## Cs₂MgH₄ in I4/mmm, tetragonal
RPA@r²SCAN results
formation energy from the elements: -0.3 eV/atom

## Ca₂ScTaO₆ in P4/mmm, tetragonal
MACE-MPA-0 (machine-learned potential) results
formation energy from the elements: -3.2 eV/atom